Computed values

Task: estimate the r2SCAN result for InCuTeS in Cc, no. 9 (temperature: 300).
Answer: lattice thermal conductivity in its best direction at 300 K by the Boltzmann equation in r2SCAN 6.67 W/(m K), mean lattice thermal conductivity with one isotope of each element at 300 K by the Boltzmann equation in r2SCAN 5.97 W/(m K), share of the heat-carrying phonons' scattering that is by four-phonon collisions at 300 K by the Boltzmann equation in r2SCAN 15.2 %, free path beyond which half of the heat is carried at 300 K by the Boltzmann equation in r2SCAN 120.7 nm, lattice thermal conductivity along a at 300 K by the Boltzmann equation in r2SCAN 5.87 W/(m K) and lattice thermal conductivity along b at 300 K by the Boltzmann equation in r2SCAN 5.18 W/(m K)

Q: What does r2SCAN give for ZnSm₃O in Cmcm, no. 63?
A: The resistivity at 300 K of a square wire 8 nm wide in r2SCAN, with any correction for spin-orbit coupling is 99.3 μΩ cm, the Drude lifetime of the electrons at 300 K is 7.09 fs, the phonon-limited resistivity at 77 K by Ziman's formula in r2SCAN, with any correction for spin-orbit coupling is 19.30 μΩ cm, the plasma energy in r2SCAN is 2.66 eV, the rise of the phonon-limited resistivity with temperature at 300 K in r2SCAN, with any correction for spin-orbit coupling is 0.350 % per K and the ratio of the highest to the lowest resistivity by direction in r2SCAN, with any correction for spin-orbit coupling is 1.47.

Task: estimate the r2SCAN+rVV10 result for In₃Se₄ in R3̄m, no. 166.
Answer: density 6.22 g/cm³, energy above competing phases 11 meV/atom, cohesive energy 3.34 eV/atom and states at Fermi level 0.14 per eV per atom

Task: estimate the r2SCAN result for the (111) surface of Al₂Ag₅Mg in Fmm2, no. 42.
Answer: surface energy 0.95 J/m2

Q: What does r2SCAN give for the (100) surface of Al₂Pd₅Y in I4/mmm, no. 139?
A: The work function is 4.31 eV.

Task: estimate the r2SCAN result for Rh₃Zr₂Li in P4/mmm, no. 123.
Answer: volume 16.1 Å³/atom

Task: estimate the linear response in PBEsol result for InPt₂Y in P6₃/mmc, no. 194.
Answer: electron-phonon coupling λ 0.41

Q: What does r2SCAN give for Al₂W₃Si₄ in C2, no. 5?
A: The density is 9.55 g/cm³, the energy above competing phases is -1 meV/atom, the cohesive energy is 5.81 eV/atom and the states at Fermi level is 0.37 per eV per atom.